Simulation summary

Ca5 O2 Sb2 (P4/mmm), carriers: both by a calculation of masses (PBEsol's bands fitted to HSE06's, with spin-orbit coupling only for holes) -> least vertical distance from the electrons' band to the next, near its edge, in HSE06 0.34 eV, mean hole mass in HSE06 0.30 mₑ, hole mass in HSE06, in the lightest direction 0.23 mₑ, hole mass in HSE06, in the heaviest direction 0.87 mₑ, density-of-states mass of the holes in HSE06 0.33 mₑ, assured density-of-states mass of the holes in HSE06 0.33 mₑ
zirconium dichloride (P6_3/mmc), carriers: electrons by a calculation of masses (PBEsol's bands fitted to HSE06's, without spin-orbit coupling) -> least vertical distance from the electrons' band to the next, near its edge, in HSE06 0.37 eV, limited density-of-states mass of the electrons in HSE06 2.17 mₑ
I2 Pb2 Te1 (R-3m), carriers: electrons by a calculation of masses (PBEsol's bands fitted to HSE06's, with spin-orbit coupling) -> least vertical distance from the electrons' band to the next, near its edge, in HSE06 1.25 eV, least vertical distance from the electrons' band to the next, near its edge, in HSE06, up to 5 eV 1.25 eV